1. β-gallium(III) oxide, Au on the Ga site, at the Ga site with 6 O neighbors (average distance 2.00 Å), spin moment 0 μB in the +2 charge state and 1 μB in the +1 charge state: hybrid DFT (HSE06) (remark: such energies were too low in their lab check) E_em for electron capture at q = +2 (vertical, if radiative) 1.51 eV, vertical excitation energy from the defect level to the CBM, initial charge state +1 4.10 eV
2. monoclinic hafnia [P21/c, #14], complex of a Hf vacancy and an O vacancy, O sublattice position coordinated by 3 Hf atoms, mean separation 2.08 Å, total spin magnetization 0 μB (charge state -2), 1 μB (charge state -3), metastable state of the -3 defect: hybrid DFT (HSE06) (remark: the host also self-traps holes; such energies were too low in their lab check) vertical transition energy for radiative hole capture, initial charge state -3 3.80 eV
3. anatase TiO2 [I41/amd], vanadium (V, which isn't a vacancy) on Ti's site, net spin 0 μB at charge +1 and 1 μB at charge 0: hybrid DFT (HSE06) (remark: the host also self-traps holes; such energies were too low in their lab check) vertical transition energy for radiative hole capture, initial charge state 0 1.13 eV, vertical photoionisation energy for hole release from charge state +1 3.22 eV
4. monoclinic ZrO2 [P21/c], Cd on Zr's site, net spin 1 μB at charge -1 and 0 μB at charge -2: HISS (remark: one charge is never the lowest (negative U); the host also self-traps holes; such values missed their lab check) vertical transition energy for radiative hole capture, initial charge state -2 0.35 eV, vertical photoionisation energy for hole release from charge state -1 3.04 eV
5. sapphire (aluminum oxide), interstitial Fe, net magnetization 3 μB (q = +1), 2 μB (q = 0): DFT (r2SCAN) (remark: such energies were too low in their lab check) E_em for electron capture at q = +1 (vertical, if radiative) 0.31 eV, vertical excitation energy from the defect level to the CBM, initial charge state 0 2.71 eV, vertical transition energy for radiative hole capture, initial charge state 0 4.44 eV, vertical photoionisation energy for hole release from charge state +1 6.84 eV
6. α-quartz silicon dioxide, complex of Mg on the Si site and P on the Si site, total magnetic moment 0 μB for q = +1 and 1 μB for q = 0, metastable configuration at q = 0: HISS (remark: it has rearranged away from the named sites; a lower electronic state was found; such values missed their lab check) E_em for electron capture at q = +1 (vertical, if radiative) 1.00 eV, vertical photoionisation energy for hole release from charge state +1 7.97 eV
7. 4H-silicon carbide, Zn on the Si site, at the h site of Si, total magnetic moment 3 μ_B for q = +1 and 2 μ_B for q = 0: DFT (r2SCAN) (remark: the spin is unsure; one charge would lose its carrier to a band; such energies were too low in their lab check) E_em for electron capture at q = +1 (vertical, if radiative) 2.39 eV, vertical photoionisation energy for hole release from charge state +1 0.22 eV
8. HZO [Pc, #7], complex of Mg on the Hf site and an O vacancy, O site, CN = 2 Hf + 2 Zr, ⟨d⟩ = 2.19 Å, M = 1 μB (q = -1) and 0 μB (q = -2), metastable geometry for q = -1: DD-r2SCAN (remark: the host also self-traps holes; such values missed their lab check) vertical transition energy for radiative hole capture, initial charge state -2 3.81 eV, vertical photoionisation energy for hole release from charge state -1 5.67 eV
9. wurtzite aluminum nitride [P63mc, #186], complex of Sc on the Al site and an Al vacancy, total magnetic moment 2 μB for q = +1 and 3 μB for q = 0, metastable configuration at q = 0: DD-r2SCAN (remark: the spin is unsure; may be a broken-symmetry spin state; the pair isn't bound at some charges; such values missed their lab check) E_em for electron capture at q = +1 (vertical, if radiative) 4.54 eV, vertical excitation energy from the defect level to the CBM, initial charge state 0 5.75 eV, vertical transition energy for radiative hole capture, initial charge state 0 0.90 eV, vertical photoionisation energy for hole release from charge state +1 2.11 eV
10. beta-silicon nitride, complex of C on the Si site and C on the Si site, total magnetic moment 0 μB for q = -2 and 1 μB for q = -3, metastable configuration at q = -2: hybrid DFT (HSE06) (remark: it has rearranged away from the named sites; one charge is never the lowest (negative U); such energies were too low in their lab check) E_em for electron capture at q = -2 (vertical, if radiative) 0.19 eV, vertical excitation energy from the defect level to the CBM, initial charge state -3 3.89 eV, vertical transition energy for radiative hole capture, initial charge state -3 1.88 eV, vertical photoionisation energy for hole release from charge state -2 5.58 eV